## tetragonal Ba2Pd4AuSn3 (space group P-4m2), neutral Sn vacancy (V_Sn) (4-fold site), relative to the pure elements, supercell of 40 atoms
PBEsol results
remark: doubtful: it relaxed to a cell whose proportions differ from the given one's by over 8%
formation energy: 1.9 eV

## tetragonal La2AgAu3Sn4 (space group P-4m2), neutral Au-on-La antisite defect (Au_La), relative to the pure elements, supercell of 30 atoms
HSE06 results
remark: doubtful: it includes the strain energy of another functional's geometry
formation energy: 4.1 eV

## tetragonal La3ScSn12 (space group P4/mmm), neutral N interstitial (N_i), relative to the pure elements, supercell of 32 atoms
r2SCAN results
formation energy: 0.2 eV

## tetragonal Sc3ZrPd12 (space group P4/mmm), neutral Sc vacancy (V_Sc) (site 2 of 2), relative to the pure elements, supercell of 32 atoms
r2SCAN results
formation energy: 5.0 eV

## triclinic RbMnO2 (space group P-1), neutral O vacancy (V_O) (site 4 of 6), relative to the pure elements, supercell of 24 atoms
r2SCAN results
remark: not the ground state; doubtful: the run may have ended in a false, metastable or unconverged electronic or spin state
formation energy: 4.5 eV

## tetragonal Ti3TaRu3Co (space group P4mm), neutral Ru-on-Co antisite defect (Ru_Co), relative to the pure elements, supercell of 32 atoms
MACE-MPA-0 (machine-learned potential) results
formation energy: -0.5 eV

## tetragonal TiNb14Al (space group P4/mmm), neutral Ti-on-Nb antisite defect (Ti_Nb) (site 2 of 5), relative to the pure elements, supercell of 32 atoms
PET-OMAD-S (machine-learned potential) results
formation energy: 0.1 eV

## tetragonal ZrNbCu2Si4 (space group P4mm), neutral Cu-on-Si antisite defect (Cu_Si) (next to 4 Cu and 4 Zr), relative to the pure elements, supercell of 32 atoms
PET-OMat-S (machine-learned potential) results
formation energy: 1.2 eV

## monoclinic PdZrMoSe6 (space group Cm), neutral Se vacancy (V_Se) (site 1 of 6), relative to the pure elements, supercell of 27 atoms
optB88-vdW results
remark: doubtful: it includes the strain energy of another functional's geometry
formation energy: 1.4 eV

## rhombohedral BaTl2Cr2O8 (space group R-3m), neutral native Ba interstitial (Ba_i), relative to the pure elements, supercell of 26 atoms
r²SCAN+rVV10 results
formation energy: -0.2 eV

## trigonal Zr2O (space group P312), neutral Zr vacancy (V_Zr) (site 1 of 2), 36-atom supercell, Zr-rich conditions
vdW-DF3-opt1 results
remark: doubtful: it includes the strain energy of another functional's geometry
formation energy: 2.6 eV

## trigonal Mo2V2S7Se (space group P3m1), neutral Mo-on-vanadium antisite defect (Mo_V) (next to 6 S), relative to the pure elements, supercell of 36 atoms
r²SCAN+rVV10 results
remark: doubtful: it includes the strain energy of another functional's geometry
formation energy: 0.5 eV

## LaCr2Si2C (space group P4/mmm), neutral Si-on-Cr antisite, 24-atom cell, from the pure elements
BEEF-vdW results
remark: doubtful: it includes the strain energy of another functional's geometry
formation energy: 1.9 eV

## HfZrCGe (space group P-6m2), neutral Zr-on-Hf antisite, 32-atom cell, from the pure elements
r²SCAN+SOC results
remark: doubtful: it includes the strain energy of another functional's geometry
formation energy: 0.0 eV

## tetragonal CaRh2Al2 (space group P4/nmm), neutral Al vacancy (V_Al) (5-fold site), relative to the pure elements, supercell of 30 atoms
SevenNet-0 (machine-learned potential) results
formation energy: 2.6 eV

## monoclinic Ca4MgSn3 (space group C2/c), neutral Ca-on-Sn antisite defect (Ca_Sn) (next to 8 Ca and 2 Sn), relative to the pure elements, supercell of 32 atoms
PBEsol results
remark: doubtful
formation energy: 1.6 eV